harmonic transition-state theory on rev-vdW-DF2 predicts that the reaction Ti(N(CH3)2)2Cl2* + H* → Ti(N(CH3)2)Cl2* + HN(CH3)2* on Al-terminated Al3Ti(110) precovered with 17.1 H per nm² (1.4 nm² cell) (remark: this method missed its lab check on clean surfaces' barriers; the layer rearranges into a higher form than its reference, and a lower one may exist; the surface itself rearranges; the search may have missed a lower arrangement of the layer; may be too fast, as any rise to the separated fragments isn't counted) has a common logarithm of the rate constant of the forward reaction in s⁻¹ per site, at 200 °C and unit coverages of -1.6, a common logarithm of the rate constant of the forward reaction in s⁻¹ per site, at 300 °C and unit coverages of 1.0 and a common logarithm of the rate constant of the forward reaction in s⁻¹ per site, at 400 °C and unit coverages of 2.7. harmonic transition-state theory on rev-vdW-DF2 gives the reaction Ir(EtCp)(CO)2* → Ir(cyclo[C(CHCH3)CHCHCHCH])(CO)2* + H* on Ir(111) precovered with 5.6 CO per nm² (1.61 nm² cell) (remark: this method missed its lab check on clean surfaces' barriers; may be too fast, as any rise to the separated fragments isn't counted) a log10(k_f/s⁻¹) at 200 °C of 6.8, a log10(k_f/s⁻¹) at 300 °C of 7.8 and a log10(k_f/s⁻¹) at 400 °C of 8.5. harmonic transition-state theory on optB88-vdW//rev-vdW-DF2 predicts that the reaction cyclo[CH(CH3)CH2N(CH3)2SiHO]* → cyclo[CH(CH3)CH2N(CH3)2SiO]* + H* on Ni(111) (remark: the same calculation in rev-vdW-DF2 missed its lab check on barriers) has a log10(k_f/s⁻¹) at 200 °C of 13.0, a log10(k_f/s⁻¹) at 300 °C of 13.1, a log10(k_f/s⁻¹) at 400 °C of 13.1 and a common logarithm of the rate constant of the back reaction in s⁻¹ per site, at 300 °C and unit coverages of 10.1. harmonic transition-state theory on r²SCAN+rVV10//rev-vdW-DF2 gives the elementary step NiHCl* + * → NiCl* + H* on NiAl(100) with Al termination (remark: the same calculation in rev-vdW-DF2 missed its lab check on barriers) a log10(k_f/s⁻¹) at 200 °C of 5.8, a log10(k_f/s⁻¹) at 300 °C of 7.2, a log10(k_f/s⁻¹) at 400 °C of 8.1 and a common logarithm of the rate constant of the back reaction in s⁻¹ per site, at 300 °C and unit coverages of 9.2. harmonic transition-state theory on r²SCAN+rVV10//rev-vdW-DF2 predicts that SiH2SiH2* → 2 SiH2* over Cl-covered, Si-terminated Mo3Si(110) at an Cl density of 4.4 nm⁻² (1.35 nm² cell) (remark: the same calculation in rev-vdW-DF2 missed its lab check on clean surfaces' barriers; the barrier may be too high, as the path starts above the reactants' lowest state; no saddle was found on the path) has a log10(k_f/s⁻¹) at 200 °C of 5.2, a log10(k_f/s⁻¹) at 300 °C of 6.7, a log10(k_f/s⁻¹) at 400 °C of 7.7 and a common logarithm of the rate constant of the back reaction in s⁻¹ per site, at 300 °C and unit coverages of 4.2. harmonic transition-state theory on rev-vdW-DF2 predicts that the reaction Ti(N(CH3)2)4* → Ti(CH3NCH2)(N(CH3)2)3* + H* on Si/Ti-terminated C54-TiSi2(131) (axes a < b < c) (remark: this method missed its lab check on barriers) has a log10(k_f/s⁻¹) at 200 °C of 5.1, a log10(k_f/s⁻¹) at 300 °C of 6.5, a log10(k_f/s⁻¹) at 400 °C of 7.5, a common logarithm of the rate constant of the back reaction in s⁻¹ per site, at 300 °C and unit coverages of 2.1 and a log10 γ at 300 °C, γ = reaction probability per gas-surface collision of 0.0. harmonic transition-state theory on rev-vdW-DF2 gives the reaction Ru(cod)(CO)3* → Ru(cod)(CO)2* + CO* on Ru(0001) precovered with 7.5 O per nm² (1.59 nm² cell, cod: 1,5-cyclooctadiene) (remark: this method missed its lab check on clean surfaces' barriers; a ligand is bound by another atom than usual; the barrier may be far too high, as the path may not begin at the reactant's lowest pose; may be too fast, as any rise to the separated fragments isn't counted) a log10(k_f/s⁻¹) at 200 °C of 8.4, a log10(k_f/s⁻¹) at 300 °C of 9.3 and a log10(k_f/s⁻¹) at 400 °C of 9.9. harmonic transition-state theory on rev-vdW-DF2 gives the decomposition of surface-bound RhCl(CO)2 to surface-bound Rh(CO)2 and Cl on Rh(211) with 11.2 coadsorbed H atoms per nm² (1.07 nm² cell) (remark: this method missed its lab check on clean surfaces' barriers; the barrier may be too high, as the path starts above the reactants' lowest state; may be too fast, as any rise to the separated fragments isn't counted) a log10(k_f/s⁻¹) at 200 °C of 7.9, a log10(k_f/s⁻¹) at 300 °C of 8.8 and a log10(k_f/s⁻¹) at 400 °C of 9.4.